formula & space group & system & method & remark & result \\
\hline
bare Ru(0001) & - & C atom (in C14H17Ru; bonded to H, 2 C and Ru, and to Ru of the surface; one of 2 alike) of the adsorbed product of the step Ru(EtCp)2 → C14H17Ru* + H* (Ru(EtCp)2 dissociates at a C-H bond of an ethyl's CH3), coverage 0.99 per nm² & PBEsol ΔSCF on r²SCAN+rVV10 geometries & not checked against measurements; the product may have lower forms & core-level C 1s binding-energy shift (relative to C bonded to H, 2 C and Ru in gaseous Ru(EtCp)2, 1.43, 1.43 and 2.18 Å from its heavy neighbours, after adding the adsorbate-free surface's work function) 0.42 eV \\
clean Mo(110) surface & - & C atom (bonded to 3 H and C; one of 3 alike) of intact adsorbed tBuCOOH, coverage 0.89 × 10¹⁴ cm⁻² & RPBE ΔSCF on r²SCAN+rVV10 geometries & not checked against measurements & core-level C 1s binding-energy shift (relative to C bonded to 3 H and C in gaseous tBuCOOH, after adding the adsorbate-free surface's work function) -1.38 eV \\
amorphous HfO$_{2}$ surface with OH at an areal density of 6.7 nm⁻² & - & C atom (bonded to H and 2 C; one of 5 alike) of intact adsorbed aniline, coverage 0.84 × 10¹⁴ cm⁻² & r²SCAN ΔSCF on r²SCAN+rVV10 geometries & not checked against measurements; one small patch, and a learned potential made the glass & core-level C 1s binding-energy shift (relative to C bonded to H and 2 C in gaseous aniline, 1.39 and 1.40 Å from its heavy neighbours) -0.40 eV; initial-state part of the C 1s shift (relative to C bonded to H and 2 C in gaseous aniline, 1.39 and 1.40 Å from its heavy neighbours) 0.66 eV; final-state (screening) part of the C 1s shift (relative to C bonded to H and 2 C in gaseous aniline, 1.39 and 1.40 Å from its heavy neighbours) -1.06 eV \\
hydroxylated monoclinic ZrO2(-111), with 4.5 bridging OH per nm² & - & C atom (in C6H18N3Zr; bonded to 3 H and N; one of 6 alike) of the adsorbed product of the step O-H* + Zr(NMe2)4 → O-Zr(NMe2)3* + HNMe2, coverage 0.75 per nm² & HSE06 ΔSCF on r²SCAN+rVV10 geometries & not checked against measurements; the product may have lower forms & core-level C 1s binding-energy shift (relative to C bonded to 3 H and N in gaseous Zr(NMe2)4) -0.88 eV \\
amorphous SiO$_{2}$ surface with OH at an areal density of 4.1 nm⁻² & - & C atom (in a molecule with no bond to the surface; bonded to H, N and C; one of 2 alike) of intact adsorbed pyrrole, coverage 0.69 × 10¹⁴ cm⁻² & HSE06 ΔSCF on r²SCAN+rVV10 geometries & not checked against measurements; one small patch, and a learned potential made the glass; the surface is metastable, as it has a lower form & core-level C 1s binding-energy shift (relative to C bonded to H, N and C in gaseous pyrrole) 0.08 eV \\
alpha-aluminum oxide & R-3c, No. 167 & C substitutional on Al, charge -1, atom: C with 3 O at 1.50 Å and 1 Al at 2.10 Å, part of the defect & PBEsol ΔSCF on r²SCAN geometries & such values missed their lab check; less sure, as charge may have moved towards the hole & core-level C 1s binding-energy shift (relative to C on Al's site at charge +1) -4.20 eV \\
Cl-terminated Si(100)-(2×1) (one Cl per dimer atom) & - & C atom (in C6H10; bonded to 3 H and C; one of 2 alike) of reacted 3-hexyne (turned into C6H10Cl (with Cl from the slab, on Si)), coverage 0.85 × 10¹⁴ cm⁻² & PBEsol ΔSCF on r²SCAN+rVV10 geometries & not checked against measurements; other products may be lower & core-level C 1s binding-energy shift (relative to C bonded to 3 H and C in gaseous hexyne) -0.78 eV \\
clean Ir(111) surface & - & C atom (bonded to O and 2 C, and to Ir of the surface; C-O 1.39 Å, C-C 1.49 to 1.53 Å, C-surface Ir 2.15 Å) of intact adsorbed hexafluoroacetylacetone (enol), coverage 0.98 × 10¹⁴ cm⁻² & r²SCAN ΔSCF on r²SCAN+rVV10 geometries & not checked against measurements & core-level C 1s binding-energy shift (relative to C bonded to O and 2 C in gaseous Hhfac, 1.23, 1.43 and 1.54 Å from its heavy neighbours, after adding the adsorbate-free surface's work function) -3.55 eV; initial-state part of the C 1s shift (relative to C bonded to O and 2 C in gaseous Hhfac, 1.23, 1.43 and 1.54 Å from its heavy neighbours, after adding the adsorbate-free surface's work function) -0.42 eV; final-state (screening) part of the C 1s shift (relative to C bonded to O and 2 C in gaseous Hhfac, 1.23, 1.43 and 1.54 Å from its heavy neighbours, after adding the adsorbate-free surface's work function) -3.13 eV \\